DFT results

- W4BeB3 (Pmm2): r²SCAN plasma frequency 6.09 eV, root-mean-square Fermi velocity 6.45 ×10⁵ m/s, λ × ρ0 9.52 ×10⁻¹⁶ Ω m², smallest intraband plasma frequency 5.40 eV, max. plasma freq. 6.80 eV, ρ × λ (best axis) 7.35 ×10⁻¹⁶ Ω m²
- BiSn3Se6 (P21/m): r2SCAN+rVV10 plasma frequency 1.63 eV, root-mean-square Fermi velocity 3.51 ×10⁵ m/s, λ × ρ0 67.4 ×10⁻¹⁶ Ω m², smallest intraband plasma frequency 0.82 eV, max. plasma freq. 2.39 eV, ρ × λ (best axis) 31.8 ×10⁻¹⁶ Ω m²
- Hf2Al3 (Fdd2): r²SCAN elastic stiffness C11 259 GPa, elastic stiffness C12 56.3 GPa, elastic stiffness C13 56.2 GPa, elastic stiffness C22 225 GPa, elastic stiffness C23 80.4 GPa, elastic stiffness C33 231 GPa
- ZnNiSnO(PO4)2 (Pnma): HSE06 max abs(m) in Ni atomic spheres 1.74 Bohr magnetons